Calculated properties

We ran PBEsol on GaN (biaxial ε_∥ = +1.5%, (112̄0) plane) and found that its energy relative to the unstrained cell is 6.080 meV/atom and its mean in-plane stress, positive in tension is 5.525 GPa.